Calculated properties

atomic Cl adsorbed on α-quartz SiO2(0001) with 9.7 geminal silanols per nm², coverage of 0.70 × 10¹⁴ cm⁻²
functional: rev-vdW-DF2//r2SCAN+rVV10
remark: the same calculation in r2SCAN+rVV10 missed its lab check
adsorption energy (negative if bound): -0.49 eV
adsorption energy per half Cl2 molecule consumed, free Cl2 as reference: 0.92 eV